{"compound": "Sr2NbN3", "space_group": "C2/c", "system": "(001) surface, 6.2 Å film", "method": "sX-LDA", "electron affinity (EA) [eV]": 2.38}
{"compound": "ZrSnS₂Se₂", "space_group": "C2/m", "system": "Cl-for-Se substitution (next to 1 Sn and 2 Zr), 1 out of 8", "method": "r²SCAN+D3(BJ)", "unit cell dimension a [Å]": 25.00, "unit-cell edge length b [Å]": 3.715, "c [Å]": 6.620, "average distance from the impurity site to the 3 nearest atoms [Å]": 2.754, "ΔV/V (per-atom volumes) [%]": 0.049}
{"compound": "Hf3CN2", "space_group": "P-1", "method": "DFT (r2SCAN)", "density of states N(E) averaged over approximately E_F ± 0.4 eV [states/eV per atom]": 0.250}
{"compound": "TaNb₃As₂P₂", "space_group": "P1", "system": "Mo-for-Nb substitution (next to 2 As and 4 P), 1 out of 9", "method": "vdW-DF-cx", "remark": "doubtful: it includes the strain energy of another functional's geometry", "ΔE_sub [eV]": 0.89}
{"compound": "Ca₂AgCu₂", "space_group": "C2/c", "system": "(100) surface, 14.2 Å thick layer", "method": "DFT (r2SCAN)", "average nearest-neighbor distance ⟨d_NN⟩ [Å]": 2.686, "film thickness measured between the outermost atomic centers [Å]": 12.44, "shortest nearest-neighbor distance [Å]": 2.469}
{"compound": "Li₄HgP₂", "space_group": "R3̄m", "system": "Mg-for-Li substitution (6-fold site), 1 out of 16", "method": "DFT (PBEsol)", "calculated largest E_g near the Fermi energy [eV]": 0.218, "calculated energy gap between occupied and unoccupied states [eV]": 0.000}
{"compound": "LaYS₃", "space_group": "P2₁/m", "system": "(110) surface, 10.6 Å thick layer", "method": "DFT (PBEsol)", "surface energy [J/m^2]": 0.77}
{"compound": "Fe₁₄CoPt", "space_group": "Pm3̄m", "system": "neutral Co on the Fe site (site 1 of 3), supercell size: 32 atoms", "method": "N12", "density of states N(E) averaged over approximately E_F ± 0.4 eV [states/eV per atom]": 0.770, "spin polarization ratio near the Fermi energy [%]": -20.84, "total spin moment m_s of the cell [Bohr magnetons]": 74.43, "highest spin moment of any atom [Bohr magnetons]": 2.600}
{"compound": "NbW3SSe7", "space_group": "Pm", "system": "neutral W vacancy (site 1 of 3), 24-atom cell", "method": "r²SCAN+rVV10", "remark": "doubtful: the cell, or its vacuum, may be too small for this result", "average outward displacement of the defect's nearest neighbors [Å]": 0.092, "greatest distance moved by any host atom [Å]": 0.512}
{"compound": "Cu₅AuSn₂", "space_group": "Amm2", "method": "DFT (r2SCAN)", "unit cell dimension a [Å]": 4.291, "unit-cell edge length b [Å]": 5.722, "c [Å]": 9.805}
{"compound": "orthorhombic SiAs₂", "system": "sheet, 3-layer-thick film", "method": "PBEsol+D3", "calculated smallest valence-to-conduction band gap at the same k-point [eV]": 1.120}
{"compound": "YTi₂Co₃", "space_group": "P4/mmm", "system": "(110) surface, 8.4 Å thick layer", "method": "r²SCAN+rVV10", "surface energy [J/m^2]": 1.92}
{"compound": "Ba₆Se₃S₂", "space_group": "C2", "method": "SOGGA11", "enthalpy of mixing ΔH_mix from the C2/m end members Ba₆S₅ and Ba₆Se₅ [meV/atom]": 1.148}
{"compound": "tetradymite-type Sb₂SeTe₂", "system": "Mn-for-Sb substitution, 1 out of 14", "method": "vdW-DF2", "total spin moment m_s of the cell [Bohr magnetons]": 4, "highest spin moment of any atom [Bohr magnetons]": 3.922}
{"compound": "InCr₄CoSe₈", "space_group": "F4̄3m", "method": "N12", "density of states N(E) averaged over approximately E_F ± 0.4 eV [states/eV per atom]": 0.464, "spin polarization ratio near the Fermi energy [%]": 50.70, "highest spin moment of any atom [Bohr magnetons]": 2.778}
{"compound": "Ba2CaMg3", "space_group": "P4/mmm", "method": "DFT (LDA)", "density of states N(E) averaged over approximately E_F ± 0.4 eV [states/eV per atom]": 0.843}
{"compound": "Zr₂TiSn", "space_group": "P4/mmm", "method": "hybrid DFT (HSE06)", "density of states N(E) averaged over approximately E_F ± 0.4 eV [states/eV per atom]": 0.897}
{"compound": "Ca₃Ag₃Ga", "space_group": "P1̄", "system": "Al-for-Ga substitution, 1 out of 4", "method": "DFT (r2SCAN)", "density of states N(E) averaged over approximately E_F ± 0.4 eV [states/eV per atom]": 0.552}
{"compound": "Sc₄PdIn₃", "space_group": "P4/mmm", "system": "(110) surface, 4.6 Å thick layer", "method": "DFT (PBEsol)", "workfunction [eV]": 3.68}
{"compound": "CrGa₂AlO₆", "space_group": "R3", "method": "DFT (r2SCAN)", "highest spin moment of any atom [Bohr magnetons]": 2.564}
{"compound": "Ti₄TaNb₃Te₄", "space_group": "I4mm", "method": "TM", "remark": "doubtful: it includes the strain energy of another functional's geometry", "enthalpy of mixing ΔH_mix from the P4/nmm end members TiNbTe and TiTaTe [meV/atom]": -0.196}
{"compound": "MgLaCuGa", "space_group": "F4̄3m", "system": "neutral Ga on the Mg site, supercell size: 32 atoms", "method": "DFT (r2SCAN)", "average outward displacement of the defect's nearest neighbors [Å]": 0.018, "greatest distance moved by any host atom [Å]": 0.059}
{"compound": "Rb₂RuI₆", "space_group": "Fm3̄m", "method": "DFT (PBEsol)", "bulk modulus B [GPa]": 15}
{"compound": "Sr₂NiCuAs₂", "space_group": "P6̄m2", "system": "neutral Cu vacancy, 24-atom simulation cell, with respect to the elemental phases", "method": "PET-MAD-S 1.6 (machine-learned potential)", "defect formation enthalpy ΔH_f [eV]": 0.61}